Pt5S4 (P21/c) by r2SCAN -> shear modulus 67 GPa, Young's modulus 177 GPa
YHf3N4 (P63/mmc) by PBEsol -> shear modulus 163 GPa, Young's modulus 401 GPa
PrPd2Cu3 (Imm2) by r2SCAN -> shear modulus 36 GPa, Young's modulus 97 GPa
L12 trinickel silicide by r2SCAN -> shear modulus 117 GPa, Young's modulus 302 GPa [measured: Young's modulus = 139.3 GPa]
Hf8C2O (C2/m) by r2SCAN -> shear modulus 86 GPa, Young's modulus 217 GPa
SrY4O6 (Cmcm) by r2SCAN -> shear modulus 67 GPa, Young's modulus 172 GPa
cryolite-type sodium hexafluoroyttrate (P21/c) by r²SCAN+rVV10 -> shear modulus 21 GPa, Young's modulus 55 GPa
Y3GaO (Pnma) by r2SCAN -> shear modulus 34 GPa, Young's modulus 90 GPa
Ta3V7Si6 (Cm) by r2SCAN -> shear modulus 118 GPa, Young's modulus 298 GPa
Er2Pd3In (P-3m1) by r2SCAN -> shear modulus 29 GPa, Young's modulus 79 GPa
CuGa8(BF4)7F4 (P1) by r2SCAN -> shear modulus 4 GPa, Young's modulus 10 GPa
Sc4N2S3 (C2/m) by r2SCAN -> shear modulus 58 GPa, Young's modulus 145 GPa
MnCoGa (I4mm) by r2SCAN -> shear modulus 71 GPa, Young's modulus 186 GPa
CaAg3In2 (P6/mmm) by r2SCAN -> shear modulus 30 GPa, Young's modulus 77 GPa
Zr3Cd3O (Fd-3m) by r²SCAN+rVV10 -> shear modulus 63 GPa, Young's modulus 161 GPa
VFeAs2 (Pbcn) by r2SCAN -> shear modulus 72 GPa, Young's modulus 173 GPa
TiO(SO4) (C2/c) by r2SCAN -> shear modulus 48 GPa, Young's modulus 117 GPa
Sc5TlGa2 (I4/mcm) by r2SCAN -> shear modulus 51 GPa, Young's modulus 125 GPa
TiCoNi2 (P4/mmm) by r2SCAN -> shear modulus 115 GPa, Young's modulus 292 GPa
Cu2ZnSnTe3S (Cm) by r²SCAN+rVV10 -> shear modulus 25 GPa, Young's modulus 67 GPa
Li4Ni3Mn3W2O16 (Cm) by r²SCAN+U -> shear modulus 70 GPa, Young's modulus 177 GPa
In31MoTe16Se32 (Cm) by r²SCAN+rVV10 -> shear modulus 11 GPa, Young's modulus 28 GPa
CaZrBi (I4/mmm) by r²SCAN+rVV10 -> shear modulus 33 GPa, Young's modulus 82 GPa
Ca3PdBi2 (Pnma) by r2SCAN -> shear modulus 24 GPa, Young's modulus 60 GPa
Li4Ge5O12 (P-1) by r2SCAN -> shear modulus 61 GPa, Young's modulus 147 GPa
Cs2CaV2O7 (P21/c) by r²SCAN+U -> shear modulus 20 GPa, Young's modulus 50 GPa
platinum digermanide (Pnnm) by PBEsol -> shear modulus 58 GPa, Young's modulus 151 GPa
MoRhP (Pnma) by r²SCAN+rVV10 -> shear modulus 115 GPa, Young's modulus 300 GPa
CaZn2AlSi (I4mm) by r2SCAN -> shear modulus 52 GPa, Young's modulus 125 GPa
Dy2Mn3Si5 (P4/mnc) by r2SCAN -> shear modulus 92 GPa, Young's modulus 215 GPa
Ti6C (P-31m) by r2SCAN -> shear modulus 77 GPa, Young's modulus 193 GPa
Fe2AlSi (Pm-3m) by r2SCAN -> shear modulus 142 GPa, Young's modulus 355 GPa